At the r2SCAN+rVV10 level, NdTlSb₂ [Cmcm] (NM calculation) shows an energy of formation of -0.67 eV/atom. At the PBEsol level, Ba₂CdBi₂ [Ibam] shows an energy of formation of -0.78 eV/atom. At the HSE06 level, CsBaAlF₆ [P3m1] shows an energy of formation of -3.66 eV/atom. According to r2SCAN+U, Cr₂TiO₈ [C2/m] has an energy of formation of -2.02 eV/atom. According to r2SCAN, lithium gallium hydride [I4₁/a] has an energy of formation of -0.12 eV/atom. At the PBEsol level, BaFe2S3 [Cmcm] shows an energy of formation of -1.09 eV/atom. At the rev-vdW-DF2 level, Rb₂NaGaAs₂ [Ibam] shows an energy of formation of -0.53 eV/atom. According to PBE, ScVSi [P4/nmm] has an energy of formation of -0.64 eV/atom. At the PBE level, ordered TiTa₀.₅Nb₁.₅ [P4mm] shows an energy of formation of 0.04 eV/atom. At the r2SCAN level, chalcopyrite lithium indium diselenide shows an energy of formation of -1.05 eV/atom. According to r2SCAN, Mn3Pt [P-4m2] has an energy of formation of -0.47 eV/atom. At the r2SCAN level, Rb₂CaCuF₆ [P4/mmm] shows an energy of formation of -3.03 eV/atom. At the r2SCAN level, Mn₂Au [P6₂22] shows an energy of formation of -0.23 eV/atom. According to r2SCAN, lithium orthoplumbate [C2/c] has an energy of formation of -1.66 eV/atom. At the r2SCAN+rVV10 level, KHg(CN)₂I [Cmcm] shows an energy of formation of -0.13 eV/atom. According to r2SCAN, CaCrF₆ [R3̄] has an energy of formation of -3.33 eV/atom. According to PBE, manganese gallium nitride [R3̄m] has an energy of formation of -0.28 eV/atom. According to PBE, La₂MgHfO₆ [P2₁/c] has an energy of formation of -3.32 eV/atom. At the PBE level, Rb₃MnO₄ [Cmc2₁] shows an energy of formation of -1.68 eV/atom. At the r2SCAN+U level, MnTaBr₆ [P3̄1m] shows an energy of formation of -1.09 eV/atom. At the r2SCAN+rVV10 level, TaI3Cl2 [P-1] shows an energy of formation of -0.96 eV/atom. At the r2SCAN level, Ti2W2N3 [R-3m] shows an energy of formation of -1.18 eV/atom. At the PBE level, Ti₄ReOsPd₂ [P4/mmm] shows an energy of formation of -0.56 eV/atom. According to r2SCAN+U, CoPa₂O₆ [Immm] has an energy of formation of -3.35 eV/atom.